rhombohedral BiAs3 in No. 166 by DFT (LDA) → electronic density of states near the Fermi level (within about 0.2 eV) 0.135 states/eV per atom